DFT results

[r2SCAN+rVV10] short-circuited TiN(111)/wz-Ga0.67Sc0.33N(0001)/TiN(111) heterostructure with each electrode terminated by its N plane, 8 cation layers thick, ordered alloy with zigzag minority-cation chains, rock-salt TiN strained to match the film, abrupt single-domain model, interface with the polarization pointing toward it (remark: not checked against measurements): distance from the film's outermost cations to the electrode's first plane = 1.98 Å, buckling of the electrode's first plane = 0.02 Å, Bader charge of the nearer half of the electrode = -4.90 e/nm², mean Bader charge of the film's outermost N = -1.63 e, greatest height of the film's N beyond its outermost cations = -0.62 Å